Relaxed structures from a DFT study of atomic N adsorbed on Al/Co-terminated CoAl(110) precovered with 14.3 Al per nm²

They can include metastable forms and reference structures, such as a clean host or a free molecule. Learned potentials proposed many of the starting structures, and made any amorphous part.

A slab (Al45Co32N), relaxed in rev-vdW-DF2 with the first 32 atoms held:
78
Lattice="9.8332 0 0 -3.2777 9.2708 0 0 0 22.5" pbc="T T F"
Al 0 0 6
Co 2.458 0 6
Al 4.917 0 6
Co 7.375 0 6
Co -0.819 2.318 6
Al 1.639 2.318 6
Co 4.097 2.318 6
Al 6.555 2.318 6
Al -1.639 4.635 6
Co 0.819 4.635 6
Al 3.278 4.635 6
Co 5.736 4.635 6
Co -2.458 6.953 6
Al 0 6.953 6
Co 2.458 6.953 6
Al 4.917 6.953 6
Co 0.819 1.159 8.007
Al 3.278 1.159 8.007
Co 5.736 1.159 8.007
Al 8.194 1.159 8.007
Al 0 3.477 8.007
Co 2.458 3.477 8.007
Al 4.917 3.477 8.007
Co 7.375 3.477 8.007
Co -0.819 5.794 8.007
Al 1.639 5.794 8.007
Co 4.097 5.794 8.007
Al 6.555 5.794 8.007
Al -1.639 8.112 8.007
Co 0.819 8.112 8.007
Al 3.278 8.112 8.007
Co 5.736 8.112 8.007
Al 9.83 0.004 10.009
Al 1.631 2.319 10.004
Co 4.103 2.326 9.985
Al 6.558 2.323 10.029
Co 9.009 2.326 10.018
Co 0.817 4.633 10.011
Al 3.281 4.64 10.029
Co 5.732 4.63 10.023
Al 8.187 4.632 10.029
Al 4.916 6.945 10.029
Co -2.451 6.964 10.009
Al 0.005 6.952 10.009
Co 2.468 6.952 10.018
Co -0.83 9.256 9.982
Al 1.643 9.264 10.004
Co 4.095 9.267 10.011
Al 3.267 1.144 11.905
Co 5.723 1.142 12.031
Co 0.811 1.164 12.031
Al 8.19 1.165 12.018
Co 2.447 3.459 12.031
Co -0.804 5.807 12.025
Al 1.646 5.793 12.018
Al 6.586 5.838 12.005
Co 0.827 8.106 12.031
Co 5.743 8.131 12.025
Al 4.888 3.436 12.053
Al 0.005 3.484 12.056
Co 7.339 3.495 12.115
Co 4.127 5.766 12.114
Al -1.625 8.132 12.079
Al 3.283 8.119 12.057
Al 9.723 0.007 14.039
Al 4.702 0.134 14.019
Al 1.837 2.16 14.019
Al 0.043 6.852 14.039
Al 6.682 2.042 14.095
Al -1.505 4.717 14.068
Al 2.975 4.663 14.095
Al 4.949 7.106 14.068
Al 5.76 4.669 14.408
Al -0.67 2.406 14.892
Al 2.492 7.124 14.892
N 3.253 1.124 15.014
Al 4.313 2.623 15.168
Al -1.1 8.874 15.204

A slab (Al45Co32N), relaxed in rev-vdW-DF2 with the first 32 atoms held:
78
Lattice="9.8332 0 0 -3.2777 9.2708 0 0 0 22.5" pbc="T T F"
Al 0 0 6
Co 2.458 0 6
Al 4.917 0 6
Co 7.375 0 6
Co -0.819 2.318 6
Al 1.639 2.318 6
Co 4.097 2.318 6
Al 6.555 2.318 6
Al -1.639 4.635 6
Co 0.819 4.635 6
Al 3.278 4.635 6
Co 5.736 4.635 6
Co -2.458 6.953 6
Al 0 6.953 6
Co 2.458 6.953 6
Al 4.917 6.953 6
Co 0.819 1.159 8.007
Al 3.278 1.159 8.007
Co 5.736 1.159 8.007
Al 8.194 1.159 8.007
Al 0 3.477 8.007
Co 2.458 3.477 8.007
Al 4.917 3.477 8.007
Co 7.375 3.477 8.007
Co -0.819 5.794 8.007
Al 1.639 5.794 8.007
Co 4.097 5.794 8.007
Al 6.555 5.794 8.007
Al -1.639 8.112 8.007
Co 0.819 8.112 8.007
Al 3.278 8.112 8.007
Co 5.736 8.112 8.007
Al 4.92 0.004 10.028
Co -0.813 2.327 9.997
Al 1.635 2.307 10.012
Co 4.1 2.314 10.011
Al 6.555 2.324 10.03
Co 0.805 4.633 10.01
Al 3.276 4.642 10.001
Co 5.738 4.636 10.01
Al 8.185 4.629 10.033
Al 0.001 6.953 10.009
Co 2.458 6.961 10.004
Al 4.921 6.955 10.017
Co 7.374 6.952 10.013
Al -3.267 9.267 10.019
Co -0.817 9.268 10.009
Co 4.095 9.264 9.997
Al 8.211 1.166 11.918
Al 3.288 1.156 12.031
Co 2.447 3.482 11.981
Al 4.917 3.471 12.008
Co -0.81 5.804 12.045
Al 1.64 5.797 12.018
Co 4.102 5.792 12.015
Al 6.567 5.796 12.034
Al -1.653 8.096 12.033
Co 0.803 8.11 12.033
Al 3.296 8.101 12.036
Co 0.85 1.135 12.079
Co 5.752 1.158 12.103
Al -0.014 3.468 12.051
Co 7.354 3.481 12.124
Co 5.739 8.118 12.082
Al 1.655 2.476 14.016
Al 3.215 4.629 13.98
Al 1.764 9.117 14.038
Al 9.486 0.14 14.102
Al -1.514 4.759 14.076
Al 0.046 6.901 14.065
Al 4.991 6.911 14.054
Al 6.901 1.917 14.153
Al 2.358 0.029 14.627
Al 5.838 4.425 14.587
Al 4.258 2.225 14.666
Al 2.538 6.87 15.037
N 8.341 1.22 15.09
Al -0.52 2.738 15.339
